Computed values

hydroxylated α-Al2O3(0001), with 15.3 bridging OH per nm², band of the O-H stretch of hydrogen-bonded OH bonded to two Al (the higher in wavenumber of 2 such; 2 modes per cell) at the reacting site after the step O-H* + O-MoF5* → (O)2MoF4* + HF (earlier: MoF6 binds at O-H and loses F as HF), 1.4 nm² cell by GGA-PBEsol (remark: such values missed their lab check in r2SCAN+rVV10; the product may have lower forms) -> harmonic wavenumber (intensity-weighted mean) 3458 cm-1
methyl-terminated OSG (SiCOH) with Me/Si ≈ 0.67 (Si$_{27}$C$_{18}$O$_{45}$H$_{54}$ cell), reaction Si-CH3 + NH3 → Si-NH2 + CH4 of one molecule with one Si-CH3 bond, one site picked for a low-lying TS, d(Si–C) = 1.83 Å, attacked Si bound to 3 O + 1 C, leaving C to 3 H + 1 Si, ∠Si–C–X = 110°, 110°, 112° by transition-state theory on r2SCAN+rVV10 (remark: not checked against measurements; the glass is a bond-switching model; no tunnelling or back reaction) -> log10 of the prefactor in s⁻¹ (including the zero-point term, 900 °C) 14.2
hexagonal lanthanum oxide in P$\bar{3}$m1, migration of the Ag interstitial, path: the lowest for long-range travel within one plane, charge +1 by r²SCAN (remark: not checked against measurements) -> lowest principal value of the saddle's elastic dipole less the ground state's orientation average (positive if it expands the crystal) 4.1 eV, middle principal value of the saddle's elastic dipole less the ground state's orientation average (positive if it expands the crystal) 4.2 eV, highest principal value of the saddle's elastic dipole less the ground state's orientation average (positive if it expands the crystal) 18.9 eV
*CH$_{2}$C(C)CH → *CH$_{2}$CC + *CH on the Al-terminated (100) facet of RuAl by optB88-vdW//rev-vdW-DF2 (remark: not checked against measurements) -> reaction energy (each species adsorbed separately) 0.18 eV
beta-silicon nitride, O-for-N substitution next to a C-for-Si substitution, charge -2, spin 1/2, on the N site with 3 Si at a mean 1.74 Å, about C1 symmetry, nucleus: Si with 4 N at 1.74 to 1.76 Å, 2.92 Å from the atom with the most spin by PBEsol on HSE06 geometries -> net spin on the atom (in its Voronoi cell) 0.022 electrons
bare monoclinic ZrO2(-111), Si atom (bonded to N and 3 C; one of 2 alike) of intact adsorbed SiMe3(NHSiMe3), coverage 0.75 per nm² by PBEsol ΔSCF on r2SCAN+rVV10 geometries (remark: not checked against measurements; at best metastable, as a reacted form is lower) -> core-level Si 2p3/2 binding-energy shift (relative to Si bonded to N and 3 C in gaseous SiMe3(NHSiMe3)) 0.09 eV
Mo(110) (clean surface), reaction Ru(EtCp)2 → C14H17Ru* + H* (by C-H scission; Ru(EtCp)2 = bis(ethylcyclopentadienyl)ruthenium) at a full inhibitor layer of acetylacetone (enol) (bound by Hacac → C5H7O2* + ½ H2; 3.3 per nm²), simulation cell cross-section 1.54 nm² by r2SCAN+rVV10 -> Bader charge of the reacting C atom at the transition state -0.19 e, Bader charge of the reacting H atom at the transition state -0.17 e
Ga-doped wurtzite Al$_{0.83}$Sc$_{0.17}$N with Ga on 50% of cation sites, zero stress, single Ga$_{24}$Al$_{16}$Sc$_{8}$N$_{48}$ SQS, homogeneous polarization switching via the nonpolar h-BN-like phase by LDA (remark: not checked against measurements) -> switching barrier 258.7 meV per formula unit, energy of the reversed state relative to the start, with the dopants left in place 1.2 meV per formula unit
interstitial F in amorphous InGaZnO4 of low density (4.75 g/cm³), at a site where it rests at charge -1 as a fluoride ion, with F bonded to Zn at 1.95 Å, In at 2.25 Å, Fermi level at the conduction band minimum, against ½F2 by HSE (remark: a learned potential made the glass; not checked against measurements; one site in one model) -> formation energy (charge -1) -3.04 eV
clean (100) surface of TiN, MoO2Cl2 adsorbed on a full inhibitor layer of thiophene (bound by thiophene → C4H3S* + ½ H2; 3.9 per nm²), simulation cell cross-section 1.78 nm² by optB88-vdW//r2SCAN+rVV10 (remark: not checked against measurements; its electronic state is in doubt) -> molecular adsorption energy (negative if bound) -1.60 eV
a-Al$_{2}$O$_{3}$/a-SiO$_{2}$ stack, interface (2) by HISS (remark: one small model of the interface; the same calculation in HSE06 missed its lab check) -> valence band offset (VBM of amorphous Al2O3 less that of amorphous SiO2) 0.54 eV, conduction band offset (CBM of amorphous SiO2 less that of amorphous Al2O3) 1.49 eV
free-standing (110) slab of monoclinic (P21/c) HfO$_{2}$ with 10 cation layers, without adsorbed species by one-shot HSE06 on r2SCAN+rVV10 orbitals and geometries (remark: not checked against measurements) -> surface energy (mean of both faces) 1.52 J/m², energy relative to the bulk monoclinic (P21/c) phase 359.0 meV per cation
gas-phase dissociation nPrNH2⁺ → CH3CH2CH2NH⁺ (rearranged) + H, parent molecule: propylamine by ωB97M-V//ωB97X-D3(BJ) (remark: not checked against measurements) -> dissociation energy at 0 K 0.71 eV
pair of neutral Si and Ca atoms in vacuum, lowest electronic state found, head-on collision, vs. center-of-mass energy by scalar-relativistic r2SCAN (remark: not checked against measurements) -> distance of closest approach (at 1000 eV) 0.4326 Å, distance of closest approach (at 3000 eV) 0.273 Å
sinoite (disilicon dinitride oxide), migration of the H interstitial, path: the lowest for long-range travel along one line, charge +1 by HSE (remark: not checked against measurements) -> migration barrier 1.59 eV
gas-phase reaction Cu(NEtMe) → Cu(NHMe) + C2H4 by transition-state theory on ωB97M-V//PBE0-D3(BJ) (remark: not checked against measurements; the program warned about an electronic state) -> log10 of the high-pressure rate constant in s⁻¹ (200 °C) -13.0, log10 of the high-pressure rate constant in s⁻¹ (300 °C) -8.4, log10 of the high-pressure rate constant in s⁻¹ (400 °C) -5.2